r2SCAN with semicore states run on a-In–Ga–Zn–O with cation ratio In:Ga:Zn = 3:2:1, O atom (bonded to 3 In and 1 Ga at 1.91 to 2.29 Å), defect-free quenched configuration #7 (remark: such values missed their lab check; a learned potential made the glass) finished: ¹⁷O quadrupolar coupling constant C_Q = 3.11 MHz
ωB97M-V//r2SCAN+rVV10 run on aniline adsorbed on AlN(0001), with three F for every four top Al atoms, adsorbed without dissociation, 1.00/nm² (remark: not checked against measurements; the slab has an unscreened polarization field; a bond of the surface opens) finished: adsorption energy, negative when adsorption is favourable = -3.51 eV